Simulation summary

Within r2SCAN with HSE06 band edges, a W interstitial defect in rhombohedral FOY (remark: a lower state may be missing; an unsure finite-size correction; such peaks were too low in GaN) is found to have a peak photon energy emitted if electron capture by the +3 charge state is radiative of 3.33 eV.
Co on Mg's site in MgO (Fm-3m) was studied in r2SCAN with HSE06 band edges (remark: such peaks were too low in GaN; this method missed its lab check on levels), where its free-to-bound emission peak (radiative hole capture, initial q = -1) equals 3.70 eV.
A P-on-Ti substitution in tetragonal perovskite O3PbTi was studied in r2SCAN with HSE06 band edges + a polaron self-interaction correction (remark: a charge may not be stable; such peaks were too low in GaN; this method missed its lab check on levels), where its free-to-bound emission peak (radiative hole capture, initial q = 0) equals 2.11 eV.
C on Sn's site in rutile SnO2 (P42/mnm) was studied in r2SCAN with HSE06 band edges (remark: such peaks were too low in GaN), where its peak photon energy emitted if electron capture by the +1 charge state is radiative equals 0.86 eV.